silicon aluminum titanium phosphorus oxide glass (Si₀.₃₆Al₀.₃₂Ti₀.₂₅P₀.₀₇O₁.₈₇₅)
functional: r2SCAN+rVV10
remark: a learned potential made the glass
electronic dielectric constant: 2.96
static dielectric constant: 8.06

Ge₃Si₃Se₄ glass
functional: r2SCAN+rVV10
remark: a learned potential made the glass
electronic dielectric constant: 9.90
static dielectric constant: 13.8

ITO glass (In:Sn = 62:38)
functional: r2SCAN+rVV10
remark: a learned potential made the glass
electronic dielectric constant: 4.46
static dielectric constant: 15.7

amorphous Zn74Si26 oxide
functional: r2SCAN+rVV10
remark: a learned potential made the glass
electronic dielectric constant: 3.29
static dielectric constant: 9.50

amorphous Al53B40Si7 oxide
functional: r2SCAN+rVV10
remark: a learned potential made the glass
electronic dielectric constant: 2.45
static dielectric constant: 5.70

indium tin germanium silicon oxide glass (In₀.₄₂Sn₀.₂₇Ge₀.₁₈Si₀.₁₃O₁.₇₉)
functional: r2SCAN+rVV10
remark: a learned potential made the glass
electronic dielectric constant: 3.89
static dielectric constant: 13.7

Ta-Ti-Si-O glass (cation ratio Ta:Ti:Si = 78:17:5)
functional: r2SCAN+rVV10
remark: a learned potential made the glass
electronic dielectric constant: 4.27
static dielectric constant: 19.5

amorphous Si93La7 oxide
functional: r2SCAN+rVV10
remark: a learned potential made the glass; the cells have voids
electronic dielectric constant: 2.22
static dielectric constant: 4.72

ITO glass (Sn:In = 61:39)
functional: r2SCAN+rVV10
remark: a learned potential made the glass
electronic dielectric constant: 4.40
static dielectric constant: 17.7

tin tungsten zinc oxide glass (Sn₀.₆₉W₀.₁₆Zn₀.₁₅O₂.₀₁)
functional: r2SCAN+rVV10
remark: a learned potential made the glass
electronic dielectric constant: 4.09
static dielectric constant: 14.0

amorphous As38Ge31Se31
functional: r2SCAN+rVV10
remark: a learned potential made the glass
electronic dielectric constant: 12.1
static dielectric constant: 16.6

amorphous Ge24As7Se40Te29
functional: r2SCAN+rVV10
remark: a learned potential made the glass
electronic dielectric constant: 9.30
static dielectric constant: 14.2

Te-As glass (39 at.% As, balance Te)
functional: r2SCAN+rVV10
remark: a learned potential made the glass
electronic dielectric constant: 18.9
static dielectric constant: 40.2

amorphous Hf51Al49 oxynitride with 12% N
functional: r2SCAN+rVV10
remark: a learned potential made the glass
electronic dielectric constant: 4.09
static dielectric constant: 17.9

As-S-Ga glass (36 at.% S and 28 at.% Ga, balance As)
functional: r2SCAN+rVV10
remark: a learned potential made the glass
electronic dielectric constant: 8.68
static dielectric constant: 14.6

amorphous Al60Hf28Si12 oxynitride with 30% N
functional: r2SCAN+rVV10
remark: a learned potential made the glass
electronic dielectric constant: 3.79
static dielectric constant: 11.5

amorphous Ta58Y31Hf11 oxide
functional: r2SCAN+rVV10
remark: a learned potential made the glass
electronic dielectric constant: 4.25
static dielectric constant: 22.1

Hf-Si-Ti-Zr-O glass (cation ratio Hf:Si:Ti:Zr = 54:24:11:11)
functional: r2SCAN+rVV10
remark: a learned potential made the glass
electronic dielectric constant: 4.00
static dielectric constant: 15.8

B₀.₅₄₉C₀.₄₅₁:H glass (18 at.% H, density 2.397 g/cm³)
functional: r2SCAN+rVV10
remark: a learned potential made the glass; the glass is under strong stress
electronic dielectric constant: 13.2
static dielectric constant: 22.1

amorphous Ge34Si23Se43
functional: r2SCAN+rVV10
remark: a learned potential made the glass
electronic dielectric constant: 10.3
static dielectric constant: 15.2

Se-Ge-Sb glass (19 at.% Ge and 17 at.% Sb, balance Se)
functional: r2SCAN+rVV10
remark: a learned potential made the glass
electronic dielectric constant: 7.36
static dielectric constant: 12.0

zirconium scandium strontium oxide glass (Zr₀.₅₇Sc₀.₃₅Sr₀.₀₈O₁.₇₄₅)
functional: r2SCAN+rVV10
remark: a learned potential made the glass
electronic dielectric constant: 4.41
static dielectric constant: 22.5

tin zinc hafnium oxide glass (Sn₀.₆₈Zn₀.₂₃Hf₀.₀₉O₁.₇₇)
functional: r2SCAN+rVV10
remark: a learned potential made the glass
electronic dielectric constant: 4.22
static dielectric constant: 14.3

Sb-S-Te glass (36 at.% S and 24 at.% Te, balance Sb)
functional: r2SCAN+rVV10
remark: a learned potential made the glass
electronic dielectric constant: 11.9
static dielectric constant: 32.6